Formula & Symmetry & System & Method & Result \\
\hline
wurtzite MgTe & P6$_{3}$mc & [11$\bar{2}$0]–[1$\bar{1}$00] shear strain: +3% & MACE-MPA-0 (machine-learned potential) & E(ε) − E(0) 1.087 meV per atom; stress in shear 0.339 GPa \\
PdPtAgGa & I4/mmm & under biaxial strain of +1% in the (001) plane & MACE-MPA-0 (machine-learned potential) & E(ε) − E(0) 0.904 meV per atom; average in-plane stress (tensile positive) 0.911 GPa \\
ZrGeO$_{4}$ & Cmmm & under biaxial strain of +0.8% in the (010) plane & DFT (LDA) & E(ε) − E(0) 2.905 meV per atom; average in-plane stress (tensile positive) 5.197 GPa \\
SiP & R3m & uniaxial strain ∥ [1$\bar{1}$00]: +3%, transverse dimensions constant & SevenNet-l3i5+D3(BJ) (machine-learned potential) & E(ε) − E(0) 8.261 meV per atom; σ (uniaxial, tension positive) 4.388 GPa \\
tetradymite-type Bi$_{2}$Te$_{2}$Se & R$\bar{3}$m & uniaxial strain ∥ [1$\bar{1}$00]: +3%, transverse dimensions constant & PET-OMat-S+D3(BJ) (machine-learned potential) & E(ε) − E(0) 6.343 meV per atom; σ (uniaxial, tension positive) 2.102 GPa \\
IrAsTe & Pmn2$_{1}$ & under biaxial strain of -2% in the (100) plane & SCAN+rVV10 & E(ε) − E(0) 16.83 meV per atom; average in-plane stress (tensile positive) -6.935 GPa \\
InAl$_{2}$NAs$_{2}$ & P3m1 & under biaxial strain of +3% in the (0001) plane & DFT (LDA) & E(ε) − E(0) 18.55 meV per atom; average in-plane stress (tensile positive) 4.793 GPa \\
SiGeN$_{2}$O & P1 & under biaxial strain of +1.5% in the (001) plane & DFT-PBEsol & E(ε) − E(0) 3.893 meV per atom; average in-plane stress (tensile positive) 3.489 GPa \\
BeO & I4/m & under biaxial strain of +4.5% in the (001) plane, other dimensions fixed & DFT-PBEsol & E(ε) − E(0) 38.24 meV per atom; average in-plane stress (tensile positive) 15.66 GPa \\
Rb$_{2}$KTeH & P4/mmm & ε_[100] = +2%, uniaxial & r²SCAN+D3(BJ)-ATM & E(ε) − E(0) 1.395 meV per atom; σ (uniaxial, tension positive) 0.666 GPa \\
perovskite BiInO$_{3}$ & Pna2$_{1}$ & under biaxial strain of -1.2% in the (001) plane & SevenNet-l3i5 (machine-learned potential) & E(ε) − E(0) 2.221 meV per atom; average in-plane stress (tensile positive) -2.000 GPa \\
ZrS2 & R-3m & +2% biaxial strain in the (0001) plane, other dimensions held & r²SCAN+D3(BJ) & E(ε) − E(0) 9.143 meV per atom; average in-plane stress (tensile positive) 3.155 GPa \\
infinite-layer LaNiO$_{2}$ & - & under biaxial strain of -2% in the (100) plane & SevenNet-0 (machine-learned potential) & E(ε) − E(0) 8.475 meV per atom; average in-plane stress (tensile positive) -5.204 GPa \\
InAlPAs & P3m1 & ε_[1$\bar{1}$00] = -1.5%, uniaxial & N12 & E(ε) − E(0) 1.739 meV per atom; σ (uniaxial, tension positive) -1.540 GPa \\
BaSrF$_{2}$ & R$\bar{3}$m & under biaxial strain of +1.5% in the (0001) plane & HSE12s & E(ε) − E(0) 2.686 meV per atom; average in-plane stress (tensile positive) 1.002 GPa \\
LuScAu$_{2}$O$_{6}$ & P2/m & under biaxial strain of +4.5% in the (100) plane, other dimensions fixed & DFT-r2SCAN & E(ε) − E(0) 62.61 meV per atom; average in-plane stress (tensile positive) 15.00 GPa \\